{"compound": "YPd2Sn2", "space_group": "#129", "method": "HSEsol", "density of states within about 0.2 eV of the Fermi level [states/eV per atom]": 0.391}